Simulation summary

[r²SCAN+rVV10] Ti2Ag2Cu2InAl (No. 115): calculated Eg = 0.00 eV